- monoclinic Ta2O3(TeO3)2 (P2_1/c): r2SCAN elastic constant (C44) 46.0 GPa, elastic constant (C55) 47.2 GPa, elastic constant (C66) 28.5 GPa, elastic constant (C15) -9.5 GPa, elastic constant (C25) -9.0 GPa, elastic constant (C35) -6.0 GPa
- cubic MgRhPdSn (F-43m): r2SCAN electrons per atom (filled shells, Rh 4d) 8.7, band centre from the Fermi level (filled shells, Rh 4d) -2.47 eV, electrons per atom (filled shells, Pd 4d) 9.5, band centre from the Fermi level (filled shells, Pd 4d) -3.67 eV, electrons per atom (filled shells, Sn 5s) 1.4, band centre from the Fermi level (filled shells, Sn 5s) -8.67 eV